Simulation summary

r²SCAN+rVV10 gives C11H8Fe2O7Te2 (P-1) a ΔE_f of -0.4 eV/atom.
HSE gives Al1 Cd2 Na1 O4 (I-42m, #121) a computed minimum vertical gap between the valence and conduction bands of 3.14 eV and a bandgap calculated with spin–orbit coupling (SOC) of 2.79 eV.
r²SCAN predicts that dinickel nitride (Ni2N) (P4/mmm, #123) has a bulk modulus B of 248 GPa.
r²SCAN+rVV10 gives vacancy-ordered double perovskite rubidium hexachlorozirconate an electron density-of-states effective mass of 9.7 m₀, an effective density of states in the conduction band at 300 K of 7.6e+20 cm^-3, an E_CB2 − E_CB1 of 0.00 eV, an effective mass of holes of 2.0 m₀, a m_dh* of 7.7 m₀ and an effective DOS N_v (T = 300 K) of 5.4e+20 cm^-3.